{"compound": "gaseous S2F2", "system": "name: disulfur difluoride", "method": "B2GP-PLYP-D3(BJ)//ωB97X-D3(BJ)", "remark": "not checked against measurements", "vertical photodetachment energy of the anion [eV]": 3.13}
{"compound": "gaseous IrO2Cl", "system": "name: chlorodioxoiridium", "method": "ωB97M-V//ωB97X-D3(BJ)", "remark": "not checked against measurements; spin-contaminated", "vertical photodetachment energy of the anion [eV]": 3.13}
{"compound": "gaseous Me2SO2", "system": "name: dimethyl sulfone", "method": "CCSD(T)//ωB97X-D3(BJ)", "remark": "not checked against measurements; the ion is at best metastable", "vertical detachment energy of the anion (weakly bound fragments) [eV]": 2.94}
{"compound": "gaseous C2F2", "system": "name: difluoroacetylene", "method": "B2GP-PLYP-D3(BJ)//ωB97X-D3(BJ)", "remark": "not checked against measurements", "vertical photodetachment energy of the anion [eV]": 2.44}
{"compound": "gaseous (SiF3)2O", "system": "name: hexafluorodisiloxane", "method": "r²SCAN-D4//ωB97X-D3(BJ)", "remark": "not checked against measurements; the ion is at best metastable", "vertical photodetachment energy of the anion [eV]": 2.87}
{"compound": "gaseous RuF3(OH)", "system": "name: trifluoro(hydroxo)ruthenium", "method": "B2GP-PLYP-D3(BJ)//ωB97X-D3(BJ)", "remark": "not checked against measurements", "vertical photodetachment energy of the anion [eV]": 4.08}
{"compound": "gaseous FeO(OH)", "system": "name: hydroxooxoiron", "method": "ωB97M-V//ωB97X-D3(BJ)", "remark": "not checked against measurements", "vertical photodetachment energy of the anion [eV]": 2.36}
{"compound": "gaseous ZrCl(NMe2)", "system": "name: chloro(dimethylamido)zirconium", "method": "PBE0-D3(BJ)//ωB97X-D3(BJ)", "remark": "not checked against measurements", "vertical photodetachment energy of the anion [eV]": 0.75}